DFT results

formula  symmetry  system  method  remark  result
IGZO (InGaZnO4)  P2/m  rhenium-for-gallium substitution, Ga and Zn ordered in rows, charge +1, spin 3/2, about C1 symmetry, nucleus: In with 6 O at 2.13 to 2.25 Å, 3.7 Å from the atom with the most spin  PBEsol on HSE06 geometries  the sign means little, as η is near 1  NQCC of ¹¹⁵In -160 MHz
gaseous Ni(iPr-dad)2  -  iPr-dad: 1,4-diisopropyl-1,4-diazabutadiene  PBE0-D3(BJ)  -  energy of the quintet relative to the broken-symmetry singlet 47.3 kJ/mol
the reaction Si2H6* → SiH3SiH2* + H* on Si-terminated TaSi2(10-12) precovered with 15.7 F per nm²  -  1.53 nm² cell  rev-vdW-DF2  this method missed its lab check on clean surfaces' barriers; the layer has a lower arrangement that the search missed; the surface itself rearranges; counts from the reactant's rearranged layer; the search may have missed a lower arrangement of the layer; may include a further rebuilding of the surface  apparent activation energy relative to the gas-phase reactant 0.40 eV
hydrolytic Si–H bond scission in Si(SiH3)2F–H promoted by the acid H3O⁺ in aqueous solution (silicon cluster model)  -  3 additional explicit H₂O, etchant at 1 mol L⁻¹, associative reaction path  PBE0-D3(BJ)/SMD//B3LYP-D4  this method missed its lab check; probably too high, as the hydronium must stay beside the bond  reactant-complex free energy at 25 °C, referenced to the free reactants 35.6 kJ/mol; G(adduct intermediate) − G(separated reactants) at 25 °C 65.9 kJ/mol; ΔG‡ of TS2 measured from the separated reactants at 25 °C (Si–H scission and 2 H transfers) 99.2 kJ/mol; G(product complex) − G(separated reactants) at 25 °C -30.2 kJ/mol
amorphous In-Ga-Zn-O (In:Ga:Zn = 2:1:3)  -  Ga atom (neighbours O at 1.84, 1.87 and 1.88 Å; H at 1.55 Å; nearest metal Zn at 3.04 Å; 1.55 Å from the defect) at interstitial H (charge -1; as H on metal; nearest metals Ga at 1.6 Å, Zn at 1.9 Å, Zn at 3.1 Å, In at 3.2 Å and In at 3.3 Å)  r2SCAN ΔSCF  not checked against measurements; a learned potential made the glass; usually not the lowest form at this charge; includes a lasting rearrangement of the glass; without the cell's charged background, about 0.2 eV higher per unit of positive charge  core-electron binding energy shift ΔCEBE of Ga 2p from the Ga mean in the defect-free film -0.21 eV
perovskite BaTiO3:Na,Nb (4 Na_Ba + 4 Nb_Ti per 8 f.u.)  -  single SQS, fully relaxed, space group Cc, pseudocubic a ≤ b ≤ c  LDA  the same calculation in r2SCAN+rVV10 missed its lab check; the cell is polar, so this may be a frozen ferroelectric's response  soft-mode frequency ωs in the a direction 68 1/cm; b-axis soft-mode frequency 83 1/cm; wavenumber of the soft transverse optical phonon polarised along c 83 1/cm; fractional soft-mode contribution to ε_ion along a 0.19; soft-mode fraction of the ionic dielectric constant along b 0.13; relative contribution of the soft mode to the lattice dielectric constant along c 0.13
HfO2  Pca21  N on O's site next to Sr on Hf's site, charge 0, spin 1/2, on the O site with 3 Hf at a mean 2.10 Å, about C1 symmetry, nucleus: Hf with 7 O at 2.02 to 2.34 Å, 2.97 Å from the atom with the most spin  DD-PBE0 on HSE06 geometries  the electron may be partly the host's own  site spin magnetisation (Voronoi-cell integration) 0.008 electrons
initially bare Mo(110), then modified (added N: 1.2 per nm²)  -  recoil ejection of N from the surface, kick along the outward normal to the N atom, which has 4 N-Mo bonds to the surface and is outermost, 0.84 nm² cell at 0 K  r²SCAN  this method missed its lab check on differences between elements' cohesive energies  energy required to fully detach neutral N without re-optimisation of any atomic positions 6.59 eV
bare Cu(110)  -  ordered monolayer of the amine C10H6F17N (R-NH2 → RNH2*, R = 1H,1H,2H,2H-perfluorodecyl), 3.19 molecules per nm², 2 per cell  rev-vdW-DF2  this kind of calculation missed its lab check; such changes were mostly too negative; a thicker slab binds a little more weakly  work function difference (coated minus uncoated) -1.10 eV
W  Im-3m  step along [010] on the (100) surface, unreconstructed, one layer high, from the vicinal (701) surface with terraces 11.1 Å wide, mean over the W atoms with 13 neighbours within 3.28 Å  GGA-PBEsol  -  displacement u⊥ from the bulk lattice site (normal to the vicinal plane, positive outwards) 0.02 Å; average bond length change relative to bulk -0.7 %; εd − EF (occupied states only) -2.99 eV
ZB gallium arsenide  -  pair made of an oxygen-for-arsenic substitution and an oxygen-for-arsenic substitution, charge +2, C2v symmetry, local vibrational mode: the highest of 6, shared by the defect's O and O  r²SCAN  -  harmonic wavenumber ν̃ 445 1/cm; vibrational wavenumber in the harmonic approximation using a cell with 64 sites and a single k point 444 1/cm; harmonic mode frequency ω (¹⁸O/¹⁸O defect instead of ¹⁶O/¹⁶O) 422 1/cm
inward hopping of N atoms at the NiSi(010) surface with Ni/Si termination  -  b<a<c axes, the most weakly bound of 3 adsorbed N atoms per cell (5.2 atoms/nm²), the others staying on the surface, from the minimum-energy site at the surface to the minimum-energy site in the 0–2.15 Å depth range  r2SCAN+rVV10 on rescaled rev-vdW-DF2 geometries  not checked against measurements  overall ΔE‡ (no ZPE correction) 2.66 eV